crystal & symmetry & case & theory & remark & result \\
\hline
monoclinic HfO$_2$ & - & Ru$_{\mathrm{Hf}}$, charge 0, spin 1, about C1 symmetry, nucleus: O with 1 Ru at 1.98 Å and 2 Hf at 2.12 to 2.17 Å, 1.98 Å from the atom with the most spin & PBEsol on HSE06 geometries & - & ¹⁷O A$_{iso}$ -1.07 MHz; ¹⁷O anisotropic HFCC A$_{aniso}$ (A∥ = A$_{iso}$ + 2A_aniso) -8.35 MHz; electric quadrupole interaction constant eQV_zz/h of O-17 -4.30 MHz; spin density integrated over the atom's Voronoi cell 0.123 electrons \\
ion-pair production in the gas phase (e + Rh(CO)(N$_2$) → N$_2$⁺ + Rh(CO)⁻ + e) & - & - & r2SCAN-D4//ωB97X-D3(BJ) & not checked against measurements & thermochemical threshold at 0 K 15.15 eV \\
gas-phase reaction Si(NHtBu)4 → Si(NH2)(NHtBu)3 + Me2C=CH2 & - & - & transition-state theory on ωB97M-V//PBE0-D3(BJ) & not checked against measurements & common logarithm of the unimolecular rate coefficient in the high-pressure limit (s⁻¹), 200 °C -17.8; common logarithm of the unimolecular rate coefficient in the high-pressure limit (s⁻¹), 300 °C -12.3; common logarithm of the unimolecular rate coefficient in the high-pressure limit (s⁻¹), 400 °C -8.5 \\
GaAs & - & O$_{\mathrm{As}}$–H$_{\mathrm{i}}$ pair, charge +2, atom: Ga with 1 O at 2.05 Å and 3 As at 2.42 to 2.50 Å, 2.1 Å from the defect & HSE06 ΔSCF on r2SCAN geometries & such values missed their lab check, which had only other elements; one k-point can split like atoms by about 0.3 eV & E$_B$(Ga 2p) − E$_B$(Ga 2p, perfect crystal) 0.91 eV \\
Cl-covered Si(100) at 1.7 Cl atoms/nm², starting from the clean p(2×2) buckled-dimer surface & - & 1.18 nm² cell & HSE06//r2SCAN+rVV10 & r2SCAN+rVV10 missed its lab check on level shifts & ΔV$_{vac}$ relative to the unmodified surface, referenced to the bulk-like potential in the slab interior 0.28 eV \\
gaseous Si(SiMe3)F2⁺ & - & singlet, cation of: difluoro(trimethylsilyl)silicon & ωB97X-D3(BJ) & - & zero-point energy E$_{ZP}$ 3.223 eV \\
amorphous Al$_2$O$_3$ bearing 7.2 OH groups per square nanometer & - & N atom (in C8H25MoN4; bonded to H, 2 C and Mo; donating an H bond to O) of reacted Mo(NMe2)4 (turned into C8H25MoN4 (with H from the slab, on O)), coverage 0.90 per nm² & r2SCAN on r2SCAN+rVV10 geometries & one small patch, and a learned potential made the glass; the surface is metastable, as it has a lower form; other products may be lower & ground-state partial charge on N from Bader analysis -1.23 e; net Bader charge of the core-ionized nitrogen atom, core-hole charge included -1.24 e; adsorbate Bader electron gain in the core-hole state (overstates charge transfer) 0.11 \\
low-density a-InGaZnO$_4$ model with ρ = 5.24 g·cm⁻³ & - & Ga atom (bonded to 4 O; 3.21 Å from the defect) at an O vacancy holding one H (charge -1; as H on metal; the missing O was bonded to 1 Ga and 2 Zn; nearest metals Zn at 1.6 Å, Ga at 1.7 Å, Zn at 2.1 Å, Zn at 2.8 Å and Zn at 3.7 Å) & DFT-r2SCAN & not checked against measurements; a learned potential made the glass; it may ionize in a larger cell; metals trap two of the electrons, and in HSE06 such forms are almost never as stable as charge +1; without the cell's charged background, about 0.2 eV higher per unit of positive charge; with the core hole its sign may differ & initial-state gallium 1s core-electron binding energy minus its mean value in the film without defects -0.58 eV; initial-state gallium 1s core-electron binding energy minus that of the same atom without the defect -0.37 eV \\
5-layer stack of MoS2 in AbA CaC BcB CaC AcA stacking & - & sites lettered from the bottom, anions in capitals & r2SCAN+rVV10 & not checked against measurements & binding energy per interface between layers 22.19 meV Å⁻²; electrostatic potential jump from the vacuum below to the vacuum above 55.5 mV; vertical electric polarisation P_2D (upwards taken as positive) 0.491 pC/m \\
pristine Cu(111) & - & MoCl5 adsorbed on a full inhibitor layer of butanethiol (bound by BuSH → C4H9S* + ½ H2; 6.1 per nm²), 1.48 nm² cell & r2SCAN+rVV10 & the adsorbed precursor is ionized, so this holds only at about one per cell & nearest-neighbor distance from the molecule's Cl to inhibitor H 2.82 Å; vertical distance of the precursor's Mo above the undisturbed layer's highest heavy atom 3.6 Å; Q$_{Bader}$(adsorbate) -0.56 e \\
interstitial O in a stack of amorphous HfO$_2$ sandwiched between W(110) electrodes, with an excess of 6.2 O per nm² & - & 1.4 Å from the electrode's outer plane at interface 2, 8.8×10¹³ per cm² & DFT-r2SCAN & one site in one model; not checked against measurements & E^f at E$_F$ of the metal electrode, vs. O$_2$ molecules -4.33 eV \\
Ru & P63/mmc & Al-Al pair (Al on Ru's site), 96-site supercell, 2.74 Å apart, on lattice sites 2.65 Å apart, sharing 4 host neighbours & RPBE on rescaled r2SCAN geometries & the same calculation in r2SCAN missed its lab check on indium's pairs in Cu and Ag; the interaction reaches far, so further shells and periodic images may matter & binding energy of the complex (positive if association is favoured) 0.056 eV \\